First-principles data

ZrMo3N4 in No. 10 by r2SCAN → electronic density of states near the Fermi level (within about 0.2 eV) 0.441 states/eV per atom
In4P3Cl3 in No. 2, -2% biaxial strain in the (001) plane by PBE+D3(BJ) → longest Cl–X distance (X = first-shell neighbor) 2.830 Å, strain component in the direction normal to (001) 0.927 %